(11-20)-oriented Ru3PtAl4 surface (R-3m, #166), 10.5 Å thick film / rVV10 / E_vac − E_F 4.9 eV
(11-20)-oriented Ti4SnC2Se surface (P-6m2, #187), 4.8 Å thick film / PBEsol / surface energy γ 2.2 J m⁻²
Ga8Te4Se3S (P1), neutral Te vacancy (site 1 of 4), 32-atom cell, from the pure elements / rVV10 / formation energy 1.9 eV
BaMo3Se3 (P63/m) / HSE06 / DOS within ~0.4 eV of E_F 0.284 states/eV per atom
delta-lithium aluminate, neutral V_Al, 40 atoms per supercell, pure elements as reference / r²SCAN / formation energy 12.7 eV
V4AuC2S (P-6m2, #187) / HISS / DOS within ~0.4 eV of E_F 0.446 states/eV per atom
titanium ditelluride (P6_3mc, #186), free-standing 2D crystal, 2L / LDA / DOS within ~0.2 eV of E_F 0.484 states/eV per atom
(100)-oriented K2PdTe2 surface (Immm, #71), 10.0 Å thick film / HSE06 / theoretical E_g 0.0 eV
aluminum monosulfide (C2/m, #12) / r²SCAN (remark: doubtful: it includes the strain energy of another functional's geometry) / ΔE_f -1.0 eV/atom
scandium(III) selenide (C2/c, #15), neutral Se_i, Se-rich case, periodic cell with 30 atoms / HSE06 (remark: doubtful: it includes the strain energy of another functional's geometry) / formation energy 1.4 eV
Pt2Au4GaSn5 (P1, #1), large pair separation / HSE06 (remark: doubtful: it includes the strain energy of another functional's geometry) / pair interaction energy E_int (negative values indicate attraction) -0.005 eV
Ca5Ge3 (I4/mcm, #140), neutral V_Ca (4-fold site), calculated in a cell of 32 atoms / HSE06 (remark: doubtful: the average over energy may be far from the value at the Fermi level itself, and can even change the other way) / DOS within ~0.4 eV of E_F 0.464 states/eV per atom
Sb6S4Te5 (Cm), sheet, 2 layers / rVV10 / CBM effective mass 0.13 mₑ
MnCo2Sn (P4/mmm, #123) / PBEsol / DOS within ~0.4 eV of E_F 0.557 states/eV per atom / spin polarisation near the Fermi level 31.00 % / shear modulus (VRH average) 86.70 GPa / VRH Young's modulus 225.7 GPa / C11 312.3 GPa / C12 89.71 GPa
scheelite-type calcium molybdate, Lu_Ca, with 12.5% lutetium / LC-ωPBE / total magnetization of the cell 1 μ_B
(100)-oriented ZrNiSi surface (I4/mmm, #139), 11.1 Å thick film / r²SCAN / E_vac − E_F 4.0 eV
(110)-oriented beta-TaNO surface (P2_1/c, #14), 3.5 Å thick film / HSE06 / ionization potential (IP) 6.4 eV
La2MnAuN (P4/mmm, #123) / r²SCAN / DOS within ~0.4 eV of E_F 0.648 states/eV per atom / spin polarisation near the Fermi level -8.03 % / max. atomic spin moment m_s 3.431 μ_B
(10-10)-oriented AuCrTe2 surface (R-3m, #166), 5.7 Å thick film / PBEsol+DMFT / maximum long-time d-shell magnetic moment in the paramagnetic phase 4.405 μ_B / largest equal-time local magnetic moment of any d shell 4.481 μ_B
Cd2Zn4S3Se3 (P3m1, #156), neutral V_S (site 3 of 3), calculated in a cell of 48 atoms / DD-RSH-CAM / theoretical widest DOS gap near the Fermi level E_F 2.245 eV / theoretical HOMO-LUMO gap 2.245 eV
(110)-oriented Sc4RuPd3 surface (P4/mmm, #123), 9.1 Å thick film / PBEsol (remark: doubtful) / DOS within ~0.2 eV of E_F 0.565 states/eV per atom
(0001)-oriented Fe2Co2Ge surface (R-3m, #166), 8.2 Å thick film / PBEsol / net spin moment 1.6 μB per atom
Rb2O (R-3m), neutral H interstitial, 24-atom cell / PBEsol (remark: doubtful: the moment doesn't fit the electron count, so bands are partly filled on this k-mesh) / total magnetization of the cell 0.556 μ_B / max. atomic spin moment m_s 0.007 μ_B
orthorhombic Nb2WReSe8 (Pmm2, #25), neutral Re antisite on the Se site (site 4 of 4), 24-atom cell / r²SCAN / DOS within ~0.4 eV of E_F 0.300 states/eV per atom / spin polarisation near the Fermi level 3.23 % / total magnetization of the cell 0.537 μ_B / max. atomic spin moment m_s 0.296 μ_B